Within r2SCAN, a (011)-oriented surface of Ca3Cu2O5 (Immm) (terminated by a half layer of O over Cu, O and Ca, from the bulk band edges) is found to have an ionization energy of 5.01 eV.
The (100) surface of Mg3CdO4 (Pmn21) (ending in MgCdO2 over O, from the bulk band edges) was studied in HSE06, where its ionization energy equals 6.60 eV.
Within r2SCAN, a (101)-oriented surface of Ag2GaBSe4 (I-4) (terminated by Se over B, from the bulk band edges) is found to have an ionization energy of 5.80 eV.
Within HSE06, the (001) surface of AlV3O9 (C2/c) (ending in half a plane of AlO over O, from the bulk band edges) is found to have an ionization energy of 9.06 eV.
Within HSE06, a (20-1)-oriented surface of Cu2ZnGeTeS3 (Cm) (terminated by Ge over 2 S, from the bulk band edges) is found to have an ionization energy of 5.60 eV.
A (11-20)-oriented surface of Bi6WO12 (R-3) (terminated by Bi over O and BiO, from the bulk band edges) was studied in r2SCAN, where its ionization energy equals 4.78 eV.
Within HSE06, the (001) surface of LaCrO3 (Pnma) (ending in 2 O over O, from the bulk band edges) is found to have an ionization energy of 6.12 eV.
A (10-10)-oriented surface of CBTS (BaCu2SnS4) (P3_121) (terminated by S over CuS, from the bulk band edges) was studied in HSE06, where its ionization energy equals 5.14 eV.
A (01-1)-oriented surface of K3NS2O6·H2O (P-1) (terminated by O over 2 O, from the bulk band edges) was studied in HSE06, where its ionization energy equals 6.63 eV.
A (021)-oriented surface of α-potassium erbium tungstate (terminated by O (out of 3 O) over O, K, 2 O (out of 3 O) and W2O, from the bulk band edges) was studied in r2SCAN (remark: 4f levels left out), where its ionization energy equals 7.64 eV.
Within HSE06, a (110)-oriented surface of ordered BeTe0.5Se0.5 (P-4m2) (terminated by a half layer of Be over TeSe, from the bulk band edges) is found to have an ionization energy of 6.32 eV.
A (010)-oriented surface of FeSeS (Pmn2_1) (terminated by Se over Fe, from the bulk band edges) was studied in HSE06, where its ionization energy equals 5.36 eV.